{"formula": "single Cr adatom on the Au(100) surface", "xc": "GGA-PBEsol", "remark": "the same calculation in r2SCAN+rVV10 missed its lab check on metal adatoms", "adsorption energy relative to the free atom (negative = bound) [eV]": -3.208}
{"formula": "single V adatom on the Rh(110) surface", "xc": "r2SCAN+rVV10", "remark": "this method missed its lab check on metal adatoms; the adatom is metastable, as it's lower once it enters or rearranges the surface; functionals disagree on its spin; the slab's magnetism may be an artefact", "adsorption energy relative to the free atom (negative = bound) [eV]": -5.306}
{"formula": "single Bi adatom on clean α-Al2O3(0001)", "xc": "GGA-PBEsol", "remark": "the same calculation in r2SCAN+rVV10 missed its lab check on metal adatoms", "adsorption energy relative to the free atom (negative = bound) [eV]": -1.000}
{"formula": "isolated N adatom on a 1T-PtS2 monolayer", "xc": "GGA-PBEsol", "remark": "not checked against measurements; the adatom is metastable, as it's lower once it enters or rearranges the surface", "adsorption energy relative to the free atom (negative = bound) [eV]": -2.944}
{"formula": "single Pt adatom on the W(211) surface", "xc": "GGA-PBEsol", "remark": "the same calculation in r2SCAN+rVV10 missed its lab check on metal adatoms", "adsorption energy relative to the free atom (negative = bound) [eV]": -7.411}
{"formula": "a single N adatom on Ta(100)", "xc": "r2SCAN+rVV10", "remark": "not checked against measurements", "adsorption energy relative to the free atom (negative = bound) [eV]": -8.358}
{"formula": "single Zr adatom on the Ru(10-10) surface", "xc": "RPBE", "remark": "the same calculation in r2SCAN+rVV10 missed its lab check on metal adatoms; the program warned about an electronic state; the slab's magnetism may be an artefact", "adsorption energy relative to the free atom (negative = bound) [eV]": -6.848}
{"formula": "a single Co adatom on two layers of pseudomorphic Ag on Mo(110)", "xc": "GGA-PBEsol", "remark": "the same calculation in r2SCAN+rVV10 missed its lab check on metal adatoms; the added element's arrangement is assumed", "adsorption energy relative to the free atom (negative = bound) [eV]": -3.132}
{"formula": "a single Ge adatom on bare cubic TaN(100), distorted", "xc": "rev-vdW-DF2", "remark": "not checked against measurements; a soft, vacancy-free slab, unlike the real crystal", "adsorption energy relative to the free atom (negative = bound) [eV]": -3.833}
{"formula": "single Mn atom adsorbed on Pt(111) at a biaxial strain of −3%", "xc": "GGA-PBEsol", "remark": "the same calculation in r2SCAN+rVV10 missed its lab check on metal adatoms", "adsorption energy relative to the free atom (negative = bound) [eV]": -4.277}
{"formula": "isolated Mn atom on TiN(111) capped with a complete layer of O on the lattice sites of the next N layer", "xc": "r2SCAN+rVV10", "remark": "this method missed its lab check on metal adatoms; an idealized termination", "adsorption energy relative to the free atom (negative = bound) [eV]": -2.724}
{"formula": "individual O atom on an uncovered RuO2(110) substrate", "xc": "RPBE", "remark": "not checked against measurements; the slab's magnetism may be an artefact", "adsorption energy relative to the free atom (negative = bound) [eV]": -3.776}
{"formula": "single Mg adatom on a MoTe2 monolayer", "xc": "rev-vdW-DF2", "remark": "the same calculation in r2SCAN+rVV10 missed its lab check on metal adatoms", "adsorption energy relative to the free atom (negative = bound) [eV]": -0.295}
{"formula": "a single Nb adatom on bare MgO(100)", "xc": "HSE06+D3(BJ)//r2SCAN+rVV10", "remark": "the same calculation in r2SCAN+rVV10 missed its lab check on metal adatoms", "adsorption energy relative to the free atom (negative = bound) [eV]": -1.821}
{"formula": "single Cr adatom on the Al(111) surface", "xc": "RPBE", "remark": "the same calculation in r2SCAN+rVV10 missed its lab check on metal adatoms", "adsorption energy relative to the free atom (negative = bound) [eV]": -1.780}